Crystal & Space group & Theory & Result \\
\hline
La₃SbN₂ & Pmmn & r²SCAN & K/μ 2.24; speed of longitudinal sound waves 4.16 km s⁻¹; transverse elastic wave velocity v_t 2.20 km s⁻¹; average acoustic velocity 2.46 km s⁻¹; characteristic Debye temperature Θ 252 K; minimum lattice thermal conductivity κ_min 0.56 W m⁻¹ K⁻¹ \\
MgRh₂IrO₆ & R3 & r²SCAN & AFM–PM transition temperature T_N 46 K; magnetic transition temperature (MFA) 62 K; Curie–Weiss temperature -50 K; energy width of the spin-wave spectrum 34 meV; maximum magnon velocity 20 km s⁻¹; minimum spin-wave velocity 11 km s⁻¹ \\
HoPdIn & P6̄2m & r²SCAN & 5p orbital population per In atom (occupied states) 2.3; occupied In 5p band center relative to the Fermi level -2.40 eV \\
MnTi2S6 & C2/m & r2SCAN+rVV10 & E_f -1.25 eV per atom \\
BiCdO2I & P21/m & r2SCAN+rVV10 & m_h* at 12° from [101̄] 1.3 m₀; b-axis hole effective mass 1.3 m₀; m_h* at 5° from [101] 3.2 m₀ \\
YScMgIn & F-43m & r²SCAN & interband imaginary permittivity ε″ at 3 eV 12; interband imaginary permittivity ε″ at 5 eV 7.3 \\
LiSnVCl₆ & P3̄1c & r2SCAN+U & electron mass m* in the basal (ab) plane 22 m₀ \\
Y₄AgIn & P4/mmm & r²SCAN & interband imaginary permittivity ε″ at 3 eV 10; interband imaginary permittivity ε″ at 5 eV 4.9 \\
Y₂Ir₃PtGe₄ & P4̄m2 & r²SCAN & bandwidth of hyperbolic dispersion 0.00 eV; absorptive part ε_2 of the interband dielectric function averaged from 800 to 2500 nm 38 \\
YB₂C₂ & P4/mbm & r²SCAN & ħω_p (intraband, unscreened) 5.22 eV; position of the lowest plasmon resonance 1.66 eV; width of the transparency window above the plasmon 0.00 eV; LSPR quality factor −ε′/ε″ (λ = 633 nm) 0.03; solar absorptivity of the opaque material 48 %; luminous transmittance of a 10 nm thick film 65 % \\
Sc₂Co₂Ga₃ & C2/m & r²SCAN & volume per atom 15.4 Å³ per atom \\
KIn₃S₅ & C2/m & r²SCAN & NN In–S separation 2.47 Å; NN K–S separation 3.20 Å \\
Ca₂In₅Sn₅ & P1̄ & r²SCAN & intensity reflection coefficient at 450 nm 74 %; intensity reflection coefficient at 550 nm 76 %; intensity reflection coefficient at 633 nm 76 %; intensity reflection coefficient at 650 nm 76 % \\
RbLi₂SbS₄ & I4̄2m & r2SCAN+rVV10 & volume per atom 24.6 Å³ per atom \\
Cu₁₁Ga₃ & Amm2 & r²SCAN & Cu 3d projected DOS at the Fermi level (states/eV per Cu atom) 0.11; Ga 4s projected DOS at the Fermi level (states/eV per Ga atom) 0.11; Ga 4p projected DOS at the Fermi level (states/eV per Ga atom) 0.45 \\
AgZn & I4₁/amd & r²SCAN & reflectance dip wavelength 440 nm; dip reflectivity R_dip 65 % \\